HSE06 predicts that cubic CaZrF6 in Fm-3m has a lowest optical phonon frequency at Γ (imaginary shown as negative) of 34.46 cm⁻¹. PBEsol gives ordered Zn2Sn0.5Si0.5O4 in I-4, #82 a lowest optical phonon frequency at Γ (imaginary shown as negative) of 78.22 cm⁻¹, a relative permittivity ε_r (electronic contribution, averaged over directions) of 4.047, a n_avg (long-wavelength limit, mean over directions) of 2.012 and a linear birefringence (e-ray index minus o-ray index) of -0.004. rVV10 predicts that ordered PtSe1.2Te0.8 in P3m1, #156 (at 0.5 GPa) has a lowest optical phonon frequency at Γ (imaginary shown as negative) of 21.30 cm⁻¹. PBEsol predicts that BeCdGeS3O in P1, #1 (-2% biaxial strain in the (010) plane) has a lowest optical phonon frequency at Γ (imaginary shown as negative) of 78.98 cm⁻¹, a relative permittivity ε_r (electronic contribution, averaged over directions) of 6.074 and a n_avg (long-wavelength limit, mean over directions) of 2.464. HSE06 gives Be2CdZn2S5 in R3m, #160 (+3% biaxial strain in the (11-20) plane) a lowest optical phonon frequency at Γ (imaginary shown as negative) of 45.67 cm⁻¹. LDA gives RbKS in F-43m, #216 a lowest optical phonon frequency at Γ (imaginary shown as negative) of 111.2 cm⁻¹. PET-MAD-S 1.6 (machine-learned potential) gives CdIn2GeO6 in R-3, #148 a lowest optical phonon frequency at Γ (imaginary shown as negative) of 95.07 cm⁻¹, an orientation-averaged phonon thermal conductivity at room temperature of 7.001 W m-1 K-1, an in-plane (⊥ c) lattice thermal conductivity at room temperature of 6.877 W m-1 K-1, a κ_L,c(300 K) of 7.248 W m-1 K-1 and a mean phonon thermal conductivity κ_ph at room temperature, excluding phonon-isotope scattering of 7.039 W m-1 K-1. PBEsol predicts that Li4SrSb2 in R-3m, #166 has a lowest optical phonon frequency at Γ (imaginary shown as negative) of 65.16 cm⁻¹, a relative permittivity ε_r (electronic contribution, averaged over directions) of 9.590, an orientation-averaged phonon thermal conductivity at room temperature of 2.698 W m-1 K-1, an in-plane (⊥ c) lattice thermal conductivity at room temperature of 3.045 W m-1 K-1, a κ_L,c(300 K) of 2.005 W m-1 K-1 and a mean phonon thermal conductivity κ_ph at room temperature, excluding phonon-isotope scattering of 2.714 W m-1 K-1. HSE06 predicts that HfCuPd3Zn in R3m, #160 has a lowest optical phonon frequency at Γ (imaginary shown as negative) of -78.35 cm⁻¹. rVV10 gives 1T-VS2 in P-3m1 (+2.25% shear strain between [11-20] and [0001]) a lowest optical phonon frequency at Γ (imaginary shown as negative) of 173.4 cm⁻¹. r²SCAN gives ordered ZnSn0.5Ge0.5N2 in I-4, #82 a lowest optical phonon frequency at Γ (imaginary shown as negative) of 155.3 cm⁻¹, an orientation-averaged phonon thermal conductivity at room temperature of 43.82 W m-1 K-1, an in-plane (⊥ c) lattice thermal conductivity at room temperature of 42.50 W m-1 K-1, a κ_L,c(300 K) of 46.47 W m-1 K-1 and a mean phonon thermal conductivity κ_ph at room temperature, excluding phonon-isotope scattering of 47.46 W m-1 K-1. r²SCAN gives ordered Nb0.4Ta0.6 in C2/m, #12 a lowest optical phonon frequency at Γ (imaginary shown as negative) of 71.99 cm⁻¹.